Computed values

We ran r2SCAN on the (Sn<sub>Si</sub>–F<sub>i</sub>) defect complex in alpha-quartz silica (q = -1) (remark: such values missed their lab check) and found that its initial-state O 1s ΔBE referenced to the defect-free host (1 atom, distance to defect center 2.1 Å, algebraic minimum over 2 nonequivalent sites at that distance) is -1.68 eV, its initial-state O 1s core-level shift (CLS, binding-energy scale) from pristine bulk for one atom in the shell 2.1 Å from the defect center, higher in value of the shell's 2 site classes is -1.49 eV, its defect-induced change in the 1s binding energy of one oxygen atom 2.3 Å from the center of the defect (initial-state model, relative to the perfect crystal) is -1.26 eV, its defect-induced change in the 2p binding energy of one silicon atom 2.7 Å from the center of the defect (initial-state model, relative to the perfect crystal) is -1.07 eV, its defect-induced change in the 2p binding energy of one silicon atom 3.0 Å from the center of the defect (initial-state model, relative to the perfect crystal) is -1.26 eV and its initial-state O 1s ΔBE referenced to the defect-free host (1 atom, distance to defect center 3.0 Å, algebraic minimum over 2 nonequivalent sites at that distance) is -1.64 eV.